* D022 NbNi3, uniaxially strained by +2% along [001], zero transverse strain: DFT-PBEsol (remark: without LO-TO splitting) highest zone-center phonon frequency 240 cm-1